At the HSE06 level, C in place of Si close to the boundary between the SiO2 film and the 4H-SiC(1-100) substrate (5.8 Å into the amorphous SiO2 from interface 1, at a site bonded to 4 O, Fermi level at the VBM of 4H-SiC, against graphite and Si) (remark: one site in one model; its depth differs with its charge; not checked against measurements) shows a formation energy (charge +1) of 7.37 eV and a formation energy (charge -1) of 11.49 eV. According to r²SCAN+rVV10, the reaction Si-C + CH3OH → Si-OCH3 + H-C of one molecule with one Si-C bond in hybrid organosilica glass (SiCOH) with CH2 substituted for one in four bridging oxygens (simulation cell Si32C16O48H32) (min. found across such bonds) (remark: this method missed its lab check on reaction energies; the glass is a bond-switching model) has a reaction energy (from the free gas and the empty glass, negative if favourable) of -1.32 eV. At the rev-vdW-DF2 with HSE06 band edges level, Hf_Cd in sphalerite-type CdTe (each chemical potential set to the energy per atom of the pure element) (remark: not checked against measurements) shows a formation energy with Fermi level in mid gap of 0.41 eV and a most stable charge with Fermi level in mid gap of 2 e. According to r²SCAN, extra O atom at an interstitial site near the amorphous HfO2/amorphous InGa3Zn2O8 interface (distance to interface 2 = 3.4 Å, in a-HfO2, local coordination 2 Hf + 1 O at q = +2, 3 Hf at q = -2) (remark: one site in one model; the glass itself may hold the carrier; includes a wider rearrangement of the stack; the defect moves or rebonds away from this site; not converged with the cell's size; its depth differs with its charge; the same calculation in HSE06 missed its lab check) has a transition level above valence band of amorphous InGa3Zn2O8 (+1/-2) of 0.52 eV. At the r²SCAN level, a perfect crystal of L12 Al3Sc (pulled normal to (210) at 0 K with the lateral lattice held and no shear, in its smallest cell, which allows no slip) shows a mean lateral stress (at the highest normal stress, tension positive) of 7.5 GPa. At the r²SCAN level, an O atom (bonded to 1 Ga and 3 Zn; 2.89 Å from the defect) at interstitial H (charge -1; as H on metal; nearest metals Zn at 1.6 Å, Zn at 2.0 Å, Zn at 3.2 Å, Ga at 3.2 Å and Zn at 3.5 Å) in a-Ga-Zn-O (cation ratio Ga:Zn = 1:1) (remark: such values missed their lab check; a learned potential made the glass; usually not the lowest form at this charge; the sign means little, as η is near 1) shows a quadrupole coupling C_Q of ¹⁷O of -2.37 MHz and a field-gradient asymmetry η of 0.94. At the r²SCAN+rVV10 level, polar o-ZrO2 with 6.25% of the cations replaced by Er and 1.56% of the O sites left vacant as compensation (Zr30Er2O63 SQS supercell, one configuration, matched to the polar phase's (001) plane at +2% biaxial strain, own lowest-energy orientation) shows a mean Bader charge of Er of 2.21 e, a mean Bader charge of Zr of 2.69 e and a mean Bader charge of O of -1.35 e. According to r²SCAN+rVV10//rev-vdW-DF2, the bond-breaking step Si(CH3)3* → Si(CH3)2* + CH3* on η2-CuAl(001) (b < c < a) terminated in Al/Cu (remark: not checked against measurements) has a reaction energy (each species adsorbed separately) of 0.06 eV. According to DD-PBE0 on HSE06 geometries, the F_O-N_O complex in monoclinic ZrO2 in P21/c, No. 14 (charge -1, spin 1/2, on the O site with 4 Zr at a mean 2.21 Å and the O site with 3 Zr at a mean 2.09 Å, about C1 symmetry, nucleus: Zr with 7 O at 2.08 to 2.26 Å, 3.24 Å from the atom with the most spin) (remark: hardly checked against measurements for such a metal; the orbital term is left out, and may be large; the isotropic part lacks core polarization) has an axial ⁹¹Zr hyperfine coupling b (A∥ = a + 2b) of -7.12 MHz. According to binary-encounter-Bethe (BEB) theory on G0W0 levels//ωB97X-D3(BJ), gaseous IrHF3 (name: trifluorohydridoiridium) (remark: not checked against measurements) has a total electron-impact ionization cross section at 12 eV of 0.0941 Å², a total electron-impact ionization cross section at 15 eV of 0.523 Å², a total electron-impact ionization cross section at 20 eV of 2.19 Å², a total electron-impact ionization cross section at 30 eV of 5.12 Å², a total electron-impact ionization cross section at 50 eV of 7.97 Å² and a total electron-impact ionization cross section at 70 eV of 9.06 Å². According to HSE06 on r²SCAN geometries, an O atom (bonded to 3 Ga; 3.41 Å from the defect) at an O vacancy (charge 0; the missing O was bonded to 3 Ga; nearest metals Ga at 1.5 Å, Ga at 1.7 Å, Ga at 2.4 Å, Ga at 3.1 Å and Ga at 3.4 Å) in a-Ga-Zn-O (cation ratio Ga:Zn = 5:1) (remark: such values missed their lab check; a learned potential made the glass) has a quadrupole coupling C_Q of ¹⁷O of 4.99 MHz. At the HSE06-D3(BJ)//r²SCAN+rVV10 level, the etch step (*C)2(*CH)CH + HF(g) → (*C)(*CH)CHF + *CH (HF breaking the C-C back bond) on diamond(100)-(2×1), with one H on each dimer atom (1.01 nm² cell) (remark: its k-points omit Γ, so the gap may be too wide) shows a calculated gap of the thin slab with its surface states (before the step) of 4.62 eV, a highest occupied level of the slab (before the step, relative to vacuum) of -5.11 eV, a lowest unoccupied level of the slab (before the step, relative to vacuum) of -0.49 eV, a calculated gap of the thin slab with its surface states (at the transition state) of 3.51 eV and a calculated gap of the thin slab with its surface states (with the products adsorbed) of 4.59 eV. At the binary-encounter-Bethe (BEB) theory on Hartree-Fock orbitals with an ωB97M-V threshold level, gaseous Sn(OMe)4 (name: tetramethoxotin) (remark: not checked against measurements) shows an electron-impact ionization rate coefficient (Maxwellian electrons, kT = 2 eV) of 3.7e-16 m³/s. According to ωB97X-D3(BJ), the gas-phase ligand exchange RhF6 + Zn(C2H5)2 → Rh(C2H5)F5 + Zn(C2H5)F has a transition-state entropy at 298 K and 1 bar (relative to the separated reactants, quartet path, step 2 of 2) of -121.3 J/(mol K) and a zero-point contribution to the transition-state enthalpy (relative to the separated reactants, quartet path, step 2 of 2) of -15.1 kJ/mol. At the r²SCAN level, interstitial Be in Ta in P42/mnm (remark: not checked against measurements) shows a solution energy (against bulk Be) of 1.42 eV. At the harmonic transition-state theory on RPBE//rev-vdW-DF2 level, the reaction AlH(Cp)* → Al(Cp)* + H* on Al/Co-terminated CoAl(110) (remark: an adsorbate's ring lies on the surface, and has nearly left its metal) shows a log10 of the forward rate constant in s⁻¹ (200 °C) of 12.8, a log10 of the forward rate constant in s⁻¹ (300 °C) of 12.8 and a log10 of the forward rate constant in s⁻¹ (400 °C) of 12.9.